First-principles data

Compound & Space group & System & Functional & Result \\
\hline
Al$_{4}$Ag$_{2}$La$_{3}$ & - & slab cut parallel to the (001) plane, thickness t ≈ 8 Å (ordered-cell indices), Zn substitution at the outermost Al sites & PBEsol & density of electronic states g(E) within roughly 0.2 eV on either side of the Fermi level 0.836 states/eV per atom \\
La2AlSi & P21/m & (100) surface, 5.8 Å film & PBEsol & work function 3.39 eV \\